{"compound": "Cl-terminated Si0.5Ge0.5(100)-(2×1) (one Cl per dimer atom)", "system": "C atom (in C4H10Al; bonded to 3 H and C; one of 2 alike) of reacted AlEt3 (split into C4H10AlCl (with Cl from the slab, with no bond to the surface) and C2H5 (on Si)), coverage 0.82 per nm²", "method": "r²SCAN ΔSCF on r²SCAN+rVV10 geometries", "remark": "its lab check passed, but had no case like this; one random arrangement of the alloy; other products may be lower", "core-level C 1s binding energy (from the vacuum level of the adsorbate-free surface, calibrated to one measured line) [eV]": 289.16}
{"compound": "first-formed intermediate of the etch step in which aqueous OH⁻ breaks the Si-N linkage of the silicon nitride model compound Si(OH)3-NHSi(NH2)3", "system": "3 further explicit waters, etchant at 1 mol/L, associative path; at this point: adduct", "method": "ωB97M-V/SMD//B3LYP-D4", "Si-N Wiberg bond order (bond to the leaving group)": 0.71, "intrinsic atomic orbital charge on the central Si [e]": 1.81, "intrinsic atomic orbital charge on the leaving N [e]": -1.19}